Simulation summary

An Al–W defect pair (Al(Zr)–W(Hf)) in ordered Hf0.5Zr0.5O2 (#7) (polar orthorhombic phase, Hf and Zr in alternate (001) planes, charge -1, spin 1, about C1 symmetry, nucleus: W with 7 O at 2.02 to 2.27 Å, part of the defect and with the most spin) was studied in r2SCAN on HSE06 geometries (remark: transition-metal guests' couplings missed their lab check; the orbital term is left out, and may be large; the isotropic part lacks core polarization; in a test radical the isotropic part was over 25% off the all-electron value), where its anisotropic ¹⁸³W hyperfine coupling constant b (A∥ = a + 2b) equals 7.62 MHz. GaN (P63mc) with P on 6.25% of the N sites (2.7×10²¹ cm⁻³) (periodic array of neutral dopants, at the undoped r2SCAN lattice, no spin-orbit coupling) was studied in LAK on r2SCAN geometries (remark: not checked against measurements; the valence band edge is ill-defined), where its doping shift ΔE_v of the lowest-energy component of the split VB edge equals -0.246 eV, its spectral weight carried by the lowest component of the split valence band maximum equals 53 %, its dopant-induced energy shift of the second-lowest-lying state split from the valence-band edge equals 0.769 eV and its spectral weight in the next-to-lowest level arising from valence band edge splitting equals 40 %. Within GGA-PBEsol, CaTiO3 perovskite, 1 Ca replaced by K and 1 Ti replaced by Nb, 8 formula units (single-domain crystal at 0 K modeled by one zero-stress SQS, strain held fixed, space group P1, pseudocubic lattice constants a ≤ b ≤ c) (remark: the same calculation in r2SCAN+rVV10 missed its lab check; the perovskite cell's tilts and polarity may come from its cation order; the cell is polar, so this may be a frozen ferroelectric's response; r2SCAN+rVV10 overestimates undoped CaTiO3's permittivity) is found to have a relative permittivity ε_r in the a direction from the D–E chord between ±1 MV/cm of 184, an induced dipole moment per unit volume along a at 1 MV/cm (stiffer bias polarity) of 11.88 μC/cm², a volumetric energy density on charging to 1 MV cm⁻¹ in the dielectrically stiffer sense along a of 4.91 J/cm³, a change in a-axis polarization from 0 to 1 MV/cm for the field polarity with the larger response of 20.45 μC/cm² and an ESD at 1 MV/cm along a (softer bias polarity) of 7.70 J/cm³. Si–N bond cleavage in Si(NH2)(OH)2-NH2 (a silicon nitride cluster model) by HF2⁻ with NH4⁺ in aqueous solution (microsolvated by 3 additional H2O, c(preassociated etchant) = 1 mol/L, associative path) was studied in LC-ωPBE-D3(BJ)/SMD//B3LYP-D4 (remark: this method missed its lab check; the change with temperature is unreliable; ωB97M-V's Si-N barriers are far below those from measured etch rates), where its lg(k/s⁻¹) per bond from Eyring theory at 80 °C and c(preassociated etchant) = 1 mol/L equals 7.6. Within r2SCAN+rVV10, the NiAl(110) surface carrying 8.7 adsorbed nitrogen atoms per nm², with no adsorbates beforehand (in-plane supercell area: 0.92 nm2) (remark: a rebuilt layer, which a real surface needn't reach; from a provisional projection) is found to have an initial-state average ICOHP of the back bonds to Al left unbroken, for surface Ni that gains 1 added N neighbors of -1.55 eV and a back-bond strength as mean ICOHP after modification, intact Ni–Al bonds of surface Ni bonded to 1 added N of -1.41 eV. An O atom (bonded to 3 Ga at 1.82 to 1.96 Å) in amorphous In-Ga oxide (In:Ga = 1:5) (defect-free, quenched sample 3) was studied in r2SCAN with semicore states (remark: such values missed their lab check; a learned potential made the glass), where its electric quadrupole coupling constant C_Q of the O-17 nucleus equals 5.01 MHz. A Fe–Ge defect pair (Fe(Ga)–Ge(Ga)) in β-Ga2O3 (#12) (charge +1, spin 5/2, on the Ga site with 4 O at a mean 1.84 Å and the Ga site with 6 O at a mean 2.00 Å, about C1 symmetry, nucleus: Ge with 4 O at 1.75 to 1.77 Å, part of the defect, 3.51 Å from the atom with the most spin) was studied in PBEsol on HSE06 geometries (remark: the sign means little, as η is near 1), where its ⁷³Ge quadrupolar coupling constant equals 18.9 MHz. Within r²SCAN, a Zn atom (bonded to 5 O; 2.45 Å from the defect) at interstitial H (charge -1; as a hydroxyl; nearest metals Zn at 2.5 Å, In at 2.5 Å, In at 2.7 Å, In at 2.8 Å and In at 3.0 Å) in amorphous In-Ga-Zn oxide (In:Ga:Zn = 4:1:1) (remark: such values missed their lab check; a learned potential made the glass; metals trap two of the electrons, and in HSE06 such forms are almost never as stable as charge +1; includes a lasting rearrangement of the glass) is found to have a ⁶⁷Zn NQCC (C_Q) of 18.2 MHz and a quadrupolar asymmetry of 0.49.